First-principles data

| formula | symmetry | method | result | experimental value |
|---|---|---|---|---|
| Sr₃Sn₂S₇ | No. 55 | r²SCAN | electron effective mass 0.22 m_0 | - |
| Tl₂CeS₂Br₂ | No. 139 | r2SCAN+rVV10 | splitting of the top two valence bands 0.66 eV | - |
| CaAu₉Bi₂ | No. 166 | r²SCAN | Ca-3d N(EF) per eV per Ca atom 0.32; Au-5d N(EF) per eV per Au atom 0.087; Bi-6s N(EF) per eV per Bi atom 0.031; Bi-6p N(EF) per eV per Bi atom 0.67 | - |
| LiSrIn₂Br₅ | No. 36 | r2SCAN+rVV10 | atomic volume 31.2 Å³/atom | - |
| Mg₃PtAu | No. 69 | r²SCAN | formation energy -0.65 eV/atom | - |
| BaSr₂I₆ | No. 12 | r2SCAN+rVV10 | calculated min. direct gap 3.97 eV; calculated Eg (with SOC) 3.64 eV | - |
| YMgIn2 | P4/mmm | r²SCAN | electric field gradient Vzz at Y -1.08 ×10²¹ V/m²; EFG asymmetry parameter η at the Y site 0.00; electric field gradient Vzz at Mg 0.70 ×10²¹ V/m²; EFG asymmetry parameter η at the Mg site 0.00; absolute value of the nuclear quadrupole coupling constant of magnesium 3.39 MHz; highest zero-field quadrupole resonance frequency of the Mg nuclei 1.02 MHz | - |
| spinel CaFe₂O₄ | - | r2SCAN+U | convex hull distance ΔE_hull 84 meV atom⁻¹; mass density 4.20 g/cm³ | CaFe2O4 (Pnma): density = 4.68 g/cm³ |
| TlCO₃ | No. 148 | r2SCAN shifted to the HSE06 gap | optical absorption edge at 1 μm⁻¹ (direct transitions only) 3.86 eV; calculated optical absorption onset relative to Eg 0.83 eV; optical absorption edge at 10 μm⁻¹ (direct transitions only) 4.40 eV; direct optical absorption coefficient α at λ = 589 nm 0.00 per μm; ideal PCE at 0.5 μm absorber thickness (direct transitions only) 0.1 % | - |
| ZrPt₉In₂ | No. 123 | r²SCAN | lightness (L*) 84; CIELAB red-green coordinate a* -1; CIELAB b* (+ yellow, − blue) 0.00; colour coordinate C* (CIELAB) 1 | - |
| C₄H₈Cl₄N₃O₂P₃ | No. 9 | r2SCAN+rVV10 | C–H nearest-neighbor distance 1.09 Å; C–O nearest-neighbor distance 1.46 Å; P–N nearest-neighbor distance 1.57 Å; P–O nearest-neighbor distance 1.57 Å; P–Cl nearest-neighbor distance 2.01 Å | - |
| Li₈FeO₆ | No. 2 | r2SCAN+U | atomic volume 8.2 Å³/atom | - |
| La₆Si₂Bi | No. 71 | r²SCAN | average La Bader charge 0.83 e; average Si Bader charge -1.58 e; average Bi Bader charge -1.80 e | - |
| Sr3Ru2O7 | I4/mmm | r²SCAN | magnetization M 0.34 Bohr magnetons per atom | - |
| CaPd2Au | R-3m | r²SCAN | electronic density of states N(EF) with SO coupling 0.40 per eV per atom | - |
| Y2WMoC3 | Cm | r²SCAN | interband contribution to ε2 at 0.5 eV 35; interband contribution to ε2 at 0.75 eV 33; interband contribution to ε2 at 1 eV 24; interband contribution to ε2 at 1.25 eV 24; interband contribution to ε2 at 1.5 eV 17; interband contribution to ε2 at 2 eV 14 | - |
| Bi2ZnVO6 | Cm | r2SCAN+U | electron effective mass mn* (density of states) 0.38 m_0; effective density of states in the conduction band at 300 K 5.9e+18 per cm³; ΔE to next CB (same spin) 0.66 eV; hole eff. mass 6.1 m_0; mh* (DOS) 8.9 m_0; effective valence band density of states (300 K) 6.6e+20 per cm³ | - |
| Zr₄PdAs | No. 124 | r²SCAN | interband contribution to ε2 at 3 eV 12; interband contribution to ε2 at 5 eV 9.1 | - |
| Y2Ga2Al3 | C2/m | r²SCAN | bulk modulus B0 82 GPa | - |
| C8H20N22O6 | P-1 | r2SCAN+rVV10 | splitting of the top two valence bands 0.28 eV | - |
| Mn₂FeNiN | No. 123 | r²SCAN | wavelength of the reflectance dip 740 nm; reflectivity at the bottom of the spectral dip 44 % | - |
| C₂₀H₁₄MnO₁₀ | No. 2 | r2SCAN+rVV10 | electric field gradient Vzz at Mn 4.96 ×10²¹ V/m²; EFG asymmetry parameter η at the Mn site 0.72; absolute value of the nuclear quadrupole coupling constant of manganese 39.6 MHz; highest zero-field quadrupole resonance frequency of the Mn nuclei 11.0 MHz | - |
| Ti2MnRh2CuGa2 | P-4m2 | r²SCAN | modulus of rigidity 88.5 GPa; modulus of elasticity 231 GPa; ν 0.30; mass density 8.63 g/cm³; incompressibility K 196 GPa; elastic anisotropy (universal index) 0.37 | - |
| BiO(NO3) | Pcca | r2SCAN+rVV10 | electron m* (∥ c) 0.97 m_0; electron effective mass along b 2.3 m_0; me* along a 2.9 m_0 | - |